Computed values

AlN (P63mc) with Se on 2.78% of the N sites (1.3×10²¹ cm⁻³), periodic array of neutral dopants, at the undoped r2SCAN lattice, site symmetry m, no spin-orbit coupling by HSE06 on r2SCAN geometries (remark: not checked against measurements) → calculated forbidden energy gap of the dopant-free host 5.582 eV
beta-Ga2O3 (C2/m), Li on Ga's site next to interstitial H, charge 0, at a 4-fold site of Ga, C1 symmetry, atom: the defect's H, with 1 O as neighbours by r²SCAN (remark: a nearby empty level may soften the modes too much) → single-atom spring constant k_max along the stiffest direction with all other atoms clamped 46.9 eV/Å², intermediate principal value of the onsite force-constant tensor Φii (all other atoms clamped) 2.47 eV/Å², smallest eigenvalue of the on-site force-constant matrix with all other atoms held fixed 1.76 eV/Å²
vapor-phase protonolysis of Al(CH3CH(CH3)O)(CH3O)(CH3) with CH3OH, yielding Al(CH3CH(CH3)O)(CH3O)2 + CH4 by transition-state theory with Eckart tunneling on PW6B95-D3(BJ)//ωB97X-D3(BJ) (remark: the same calculation in ωB97M-V missed its lab check on rates; overstated, as the saddle lies below the reactants) → log₁₀ of the rate coefficient in cm³ molecule⁻¹ s⁻¹ at 100 °C in the high-pressure limit -13.9, log₁₀ of the rate coefficient in cm³ molecule⁻¹ s⁻¹ at 200 °C in the high-pressure limit -14.1, log₁₀ of the rate coefficient in cm³ molecule⁻¹ s⁻¹ at 300 °C in the high-pressure limit -14.2, log₁₀ of the rate coefficient in cm³ molecule⁻¹ s⁻¹ at 400 °C in the high-pressure limit -14.3
monoclinic HfO2 (P21/c), F on O's site next to S on O's site, charge 0, spin 1/2, on the O site with 3 Hf at a mean 2.08 Å and the O site with 3 Hf at a mean 2.08 Å, about C1 symmetry, nucleus: Hf with 7 O at 2.05 to 2.27 Å, 3.49 Å from the atom with the most spin by PBEsol on HSE06 geometries (remark: this charge is never the stable one) → net unpaired spin inside the atomic Voronoi polyhedron 0.016 electrons
gold dialuminide (AuAl2) (Fm-3m, cubic) by PBEsol on rescaled r2SCAN geometries → bulk density of states at the Fermi energy 0.302 states/(eV atom)
the second transition state in the aqueous cleavage of the Ga-N bond of Ga(OH)F(H2O)-NHGa(OH)2(H2O) (a cluster model of GaN) by H2O2 (keeping its O-O bond), 3 further explicit waters, etchant at 1 mol/L, a path on which the metal first binds the new group; at this point: Ga-N breaks by ωB97M-V/SMD//B3LYP-D4 → Wiberg index of the scissile Ga–N bond to the leaving group 0.10, net atomic charge of the gallium centre from intrinsic atomic orbitals 1.37 e, leaving-nitrogen IAO charge -0.99 e
ZB indium monophosphide, oxygen-phosphorus pair (OP–PIn), charge +1, C3v symmetry, atom: the defect's O, with 3 In as neighbours by r²SCAN (remark: further local modes may be missing) → Einstein frequency along the stiffest axis (all other atoms fixed) 421 cm^-1, ν̃_E (intermediate-stiffness axis, all other atoms fixed) 420 cm^-1, ν̃_E (softest axis, all other atoms fixed) 215 cm^-1
GeO2-covered Ge(001), Ge atom (bonded to 1 O at 1.80 Å and 2 Ge at 2.59 to 2.62 Å; 0.0 Å from the defect's centre; 0.3 Å into the Ge from the interface) at a Ge dangling bond (backed by two Ge and one O) (charge -1; 0.3 Å into the Ge from the interface) in a stack by HSE06 ΔSCF (remark: atoms' shifts narrowly missed their lab check; one small model of the interface) → Ge 2p CLS vs. the average BE inside defect-free Ge -0.68 eV
hydroxylated α-Al2O3(0001), with 15.3 bridging OH per nm², loss peak (mostly the O-H stretch of weakly hydrogen-bonded OH bonded to two Al) in the infrared difference spectrum (after less before, reacting groups only, field normal to the surface, 20 cm-1 line width) of the step O-H* + (O)2MoF4* → (O)3MoF3* + HF (earlier: MoF6 binds at O-H and loses F as HF, then the grafted group loses F as HF to another O-H), 1.4 nm² cell by r2SCAN+rVV10 (remark: such values missed their lab check in r2SCAN+rVV10; the product may have lower forms) → harmonic frequency 3806 cm^-1
oxygen vacancy near the a-La2O3/a-HfO2 interface, site in the amorphous La2O3 film, 2.3 Å off interface 1, CN = 4 (La) by HSE06 (remark: one site in one model; includes a wider rearrangement of the stack; a lower structure may be missing; this method missed its lab check) → U_eff = E(q+1) + E(q−1) − 2E(q) at q = +1 -0.10 eV
amorphous In-Ga-Zn-O (In:Ga:Zn = 2:1:3), O atom (bonded to 2 In and 2 Zn; 3.48 Å from the defect) at interstitial H (charge -1; as a hydroxyl; nearest metals Zn at 2.4 Å, Zn at 2.5 Å, Ga at 2.5 Å, In at 2.8 Å and Ga at 3.0 Å) by HSE06 on r2SCAN geometries (remark: such values missed their lab check; a learned potential made the glass; metals trap two of the electrons, and in HSE06 such forms are almost never as stable as charge +1; includes a lasting rearrangement of the glass) → C_Q (e²qQ/h) of ¹⁷O -4.11 MHz
Mo(PF3)(a) → Mo(a) + PF3(a) on the Mo5Si3(110) surface terminated by Si by RPBE//rev-vdW-DF2 (remark: this method puts whole depositions too far uphill; a ligand is bound by another atom than usual) → ΔE of reaction with adsorbates at infinite separation 0.23 eV
SiH3CH3* dissociation to SiH2CH3* and H* on the Ni/Si-terminated NiSi(111) surface at a preadsorbed PF3 coverage of 2.6 nm⁻², surface cell area 1.16 nm² by optB88-vdW//rev-vdW-DF2 (remark: the same calculation in rev-vdW-DF2 missed its lab check on clean surfaces' barriers; the layer rearranges into a higher form than its reference, and a lower one may exist) → Ea of the reverse step, with the products adsorbed apart as the reference 1.71 eV
α-quartz SiO2(10-10) with 7.6 vicinal silanols per nm², etch step (*O)SiF3 + HF(g) + HF(g) → *OH + HF(g) + SiF4(g) (HF breaking the last Si-O back bond, with a second HF as the proton's relay; once the site has reacted with 2 HF), 1.31 nm² surface cell by HSE06-D3(BJ)//r2SCAN+rVV10 → calculated electronic gap of the starting thin slab model, counting surface states 7.29 eV, HOMO level of the slab before the etch step (E_vac = 0) -9.28 eV, lowest unoccupied level of the slab relative to the vacuum level before reaction -2.00 eV, calculated thin-slab E_gap incl. surface states after reaction and desorption of any volatile product 7.48 eV, highest occupied energy level of the slab relative to vacuum after the reaction step and removal of any gaseous product -9.43 eV, position of the slab's lowest empty electronic level after the step and loss of any gaseous product (vacuum level set to zero) -1.95 eV
BN (F-43m), B on N's site, charge 0, spin 1, about Cs symmetry, nucleus: B with 4 N at 1.56 to 1.57 Å, 3.97 Å from the atom with the most spin, mean of 4 alike by HSE06 (remark: the ground state is unsure; in a test radical the isotropic part was over 25% off the all-electron value) → isotropic ¹¹B hyperfine coupling constant 4.68 MHz, ¹¹B anisotropic hyperfine constant b (A∥ = a + 2b) 1.09 MHz
α-gallium mononitride, boron-iron pair (BGa–FeGa), charge -1, spin 2, about C1 symmetry, nucleus: N with 3 Ga at 1.91 Å and 1 Fe at 2.06 Å, 2.06 Å from the atom with the most spin by r2SCAN on HSE06 geometries → ¹⁴N nuclear quadrupole coupling constant -1.29 MHz, net unpaired spin inside the atomic Voronoi polyhedron 0.075 electrons
the aqueous cleavage of the Si-N bond of Si(NHSiH3)(NH2)2-NH2 (a cluster model of silicon nitride) by HF with HCl, 3 further explicit waters, etchant at 1 mol/L, its parts already together, associative path by r2SCAN-D4/SMD//B3LYP-D4 (remark: this method missed its lab check; in ωB97M-V/SMD it lies below a neighboring minimum, so is no barrier from that side) → TS2 free energy vs. free reactants (2 H transfers, 25 °C) -62.0 kJ/mol
N dangling bond (backed by two Ga and one Al) near the interface of SiO2 on the polar faces of Al0.25Ga0.75N, 0.8 Å into the Al0.25Ga0.75N from interface 2, the N face, (000-1), of Al0.25Ga0.75N against SiO2, total charge 0, reaction: N• + H2 → N-H + H by r2SCAN+rVV10 (remark: one path at one site in one model; the start is hardly a minimum; the top is that of the reactants' approach, before the bond breaks; the reactants have a lower arrangement; not checked against measurements) → energy barrier from the initial state to the transition state 0.01 eV
zinc-blende GaAs (F-43m), O on As's site next to Zn on Ga's site, charge 0, C3v symmetry, local vibrational mode: the highest of 2, 2-fold degenerate by RPBE at r2SCAN's lattice → harmonic vibrational frequency (64-site supercell, single k-point) 381 cm^-1
five-coordinate site of GaF3(01-12), reaction Ga(SCH3)3* → Ga vacancy + Ga(SCH3)3(g) at a top Ga atom (originally bonded to 5 F), 2.01 nm² surface cell by r2SCAN+rVV10 (remark: not checked against measurements; a state may be metastable) → energy change on desorption of the etch product 3.75 eV
Fe in the symmetric tilt Σ3(112)/[1-10] GB of fcc Cu, one segregated atom for every 0.63 nm² of boundary by r²SCAN (remark: this method missed its lab check) → min E_seg vs. substitutional solute in bulk Cu (E_seg < 0: segregation favored) -0.06 eV
amorphous In-Ga-Zn-O (In:Ga:Zn = 1:4:1), O atom (bonded to 1 In and 2 Ga at 1.82 to 2.10 Å) (the lower in coupling of 2 such), pristine structure from quench run 4 by r2SCAN with semicore states (remark: such values missed their lab check; a learned potential made the glass) → C_Q (e²qQ/h) of ¹⁷O 4.33 MHz
antiparallel CdI2-type CaCl2 bilayer sliding from AbC AcB to AbC BaC stacking, site order: bottom to top, uppercase = anion by optB86b-vdW (remark: not checked against measurements) → in-plane lattice constant held at the single-layer value 4.066 Å, change in the electrostatic potential jump, upper minus lower vacuum 137.3 mV, magnitude of ΔP_2D/2 on switching (out-of-plane dipole per unit area) 0.608 pC/m, ideal interlayer shear strength 257 MPa, monolayer 2D elastic constant C11 26.5 N/m, monolayer 2D elastic constant C12 4.9 N/m
diamond (carbon), aluminum-vacancy pair (AlC–VC), spin-polarized, total moment 2 μB at charge state -1 and 1 μB at charge state -2 by DD-r2SCAN (remark: such values missed their lab check) → full width at half maximum of the emission band at 0 K for electron capture at charge -1 0.22 eV, spectral width of the emission at T = 0 K (h⁺ capture, initial q = -2) 0.10 eV